First-principles data

Within DFT-LDA, BiSbO4 (bismuth antimonate) in #2 (at 5 GPa) is found to have an enthalpy relative to the P-4m2 structure of -245.4 meV/atom.
M-type lutetium orthotantalate in #15 (at 5 GPa) was studied in revPBE (remark: doubtful: it includes the strain energy of another functional's geometry), where its enthalpy relative to the P-4m2 structure equals -174.2 meV/atom.
Within r2SCAN meta-GGA, SiZrO4 in P21/c (at 3 GPa) (remark: doubtful: it includes the strain energy of another functional's geometry) is found to have an enthalpy relative to the P-4m2 structure of -369.5 meV/atom.
Within r2SCAN meta-GGA, tetragonal yttrium orthoniobate (at 5 GPa) is found to have an enthalpy relative to the P-4m2 structure of -223.3 meV/atom.